Simulation summary

* Sr3CaMnTi3O12 [Pma2]: r2SCAN+U nearest neighbours (Mn–O) 1.90 Å, nearest neighbours (Ti–O) 1.93 Å, nearest neighbours (Ca–O) 2.47 Å, nearest neighbours (Sr–O) 2.56 Å
* Cs4MoF7 (cesium molybdenum fluoride) [No. 12]: r2SCAN+U nearest neighbours (Mo–F) 2.05 Å, nearest neighbours (Cs–F) 2.79 Å
* TiBiSb (titanium bismuth antimonide) [No. 69]: r2SCAN nearest neighbours (Ti–Ti) 2.93 Å, nearest neighbours (Ti–Sb) 2.96 Å, nearest neighbours (Ti–Bi) 3.00 Å
* Nd-Ni-Cd compound NdNi4Cd [No. 216]: r2SCAN nearest neighbours (Ni–Ni) 2.46 Å, nearest neighbours (Ni–Cd) 2.92 Å, nearest neighbours (Nd–Ni) 2.93 Å
* La3Co4Si4 (lanthanum cobalt silicide) [No. 217]: r2SCAN nearest neighbours (Co–Si) 2.32 Å, nearest neighbours (La–Si) 2.99 Å
* La2YP3 (lanthanum yttrium phosphide) [No. 139]: r2SCAN+rVV10 nearest neighbours (Y–P) 2.88 Å, nearest neighbours (La–P) 2.93 Å
* KCu3Te2 (potassium copper telluride) [No. 12]: r2SCAN nearest neighbours (Cu–Cu) 2.46 Å, nearest neighbours (Cu–Te) 2.53 Å, nearest neighbours (K–Te) 3.54 Å
* BiMg2VO6 (bismuth magnesium vanadium oxide) [No. 62]: r2SCAN nearest neighbours (V–O) 1.68 Å, nearest neighbours (Mg–O) 1.98 Å, nearest neighbours (Bi–O) 2.20 Å
* NiAuZn6 [C2/m]: r2SCAN nearest neighbours (Ni–Zn) 2.45 Å, nearest neighbours (Zn–Zn) 2.58 Å, nearest neighbours (Au–Zn) 2.62 Å
* CaNi8In3 [R3m]: r2SCAN nearest neighbours (Ni–Ni) 2.41 Å, nearest neighbours (Ni–In) 2.84 Å, nearest neighbours (Ca–Ni) 2.87 Å
* rubidium tin trichloride [No. 62]: r2SCAN+rVV10 nearest neighbours (Sn–Cl) 2.50 Å, nearest neighbours (Rb–Cl) 3.26 Å
* Sr3Au2Ga9 [Immm]: r2SCAN nearest neighbours (Ga–Ga) 2.62 Å, nearest neighbours (Au–Ga) 2.64 Å, nearest neighbours (Sr–Ga) 3.22 Å